First-principles data

Task: estimate the GGA-PBEsol result for FeMn3B2 [Fmm2] (+2% biaxial strain in the (001) plane).
Answer: D(E) averaged from about 0.2 eV below to about 0.2 eV above E_F 1.117 states/eV per atom, energy relative to the unstrained structure 8.663 meV atom⁻¹ and mean in-plane normal stress in the tension-positive convention 8.290 GPa

Task: estimate the r2SCAN-L result for YRh2NiB [P4/mmm] (+2% uniaxial strain along [100]).
Answer: D(E) averaged from about 0.2 eV below to about 0.2 eV above E_F 0.070 states/eV per atom, energy relative to the unstrained structure 4.343 meV atom⁻¹ and σ (uniaxial, tension positive) 5.027 GPa

Q: What does GGA-PBEsol give for tetragonal ordered Al₀.₈Ga₀.₂ [#87]?
A: The D(E) averaged from about 0.2 eV below to about 0.2 eV above E_F is 0.395 states/eV per atom.

Q: What does optPBE-vdW give for 1T-NbSe2 [P-3m1] (+1.5% uniaxial strain along [1-100], other dimensions held)?
A: The D(E) averaged from about 0.2 eV below to about 0.2 eV above E_F is 0.667 states/eV per atom, the Fermi velocity averaged over the Fermi surface is 4.051 10⁵ m/s, the energy relative to the unstrained structure is 1.544 meV atom⁻¹ and the σ (uniaxial, tension positive) is 1.586 GPa.

Task: estimate the GGA-PBEsol result for Fe3Cu3Sb2As [P-6] (remark: not the ground state).
Answer: D(E) averaged from about 0.2 eV below to about 0.2 eV above E_F 0.655 states/eV per atom, spin polarisation of the electronic states near the Fermi level -36.14 %, elastic stiffness constant C11 113.8 GPa, elastic stiffness constant C12 106.2 GPa, elastic stiffness constant C13 70.84 GPa and elastic stiffness constant C33 152.6 GPa

Q: What does optB88-vdW give for monoclinic RhCuTe₄ [#10] (at 2 GPa)?
A: The D(E) averaged from about 0.2 eV below to about 0.2 eV above E_F is 0.394 states/eV per atom.

Task: estimate the GGA-PBEsol result for tetragonal FrAgCuPo₂ [#119].
Answer: D(E) averaged from about 0.2 eV below to about 0.2 eV above E_F 0.393 states/eV per atom, arithmetic mean of the Voigt and Reuss shear moduli 7.61 GPa, Hill-averaged Young's modulus 20.78 GPa, elastic stiffness constant C11 38.87 GPa, elastic stiffness constant C12 19.52 GPa and elastic stiffness constant C13 20.96 GPa

Q: What does r²SCAN give for YPt2Cu [P4/mmm]?
A: The D(E) averaged from about 0.2 eV below to about 0.2 eV above E_F is 0.161 states/eV per atom, the Fermi velocity averaged over the Fermi surface is 7.078 10⁵ m/s, the polarization-averaged intraband plasma energy is 3.854 eV, the free-carrier plasma energy in the ab plane is 3.712 eV, the Drude plasma energy ħω_p along the c axis is 4.122 eV and the ⟨ρλ⟩ (orientational average) is 27.72 10⁻¹⁶ Ω m².